Q: What does ωB97M-V/SMD//B3LYP-D4 with 12 explicit outer waters plus a DLPNO-CCSD(T) correction found without them give for the aqueous equilibrium [WO(O2)2(H2O)2] + H2O2 ⇌ [WO(HO2)(H2O2)(O2)(OH)] + H2O (ligand, in any protonation state: peroxide) (remark: not checked against measurements, and ωB97M-V/SMD's mean absolute error on binding constants is 1.8 log units)?
A: The log10 of the equilibrium constant at 25 °C is -5.5.

Q: What does ωB97M-V/SMD//B3LYP-D4 with 12 explicit outer waters plus a DLPNO-CCSD(T) correction found without them give for the exchange reaction H2O2 + [Sb(HO2)2(OH)4]⁻ ⇌ H2O + [Sb(HO2)3(OH)3]⁻ in aq. solution (ligand, in any protonation state: peroxide) (remark: not checked against measurements, and ωB97M-V/SMD's mean absolute error on binding constants is 1.8 log units)?
A: The log10 of the equilibrium constant at 25 °C is -1.0.